Simulation summary

RhNiV₂ (space group Cmcm) ([100] axis strained uniaxially by +3%) was studied in r2SCAN, where its density of states within about 0.2 eV of the Fermi level equals 1.028 states/eV per atom, its energy relative to the unstrained cell equals 4.187 meV/atom and its uniaxial stress, positive in tension equals 3.484 GPa.

V₃WS₄Te₄ (space group P6̄m2) was studied in PBEsol+SOC, where its net magnetic moment equals 0.2 μB/atom.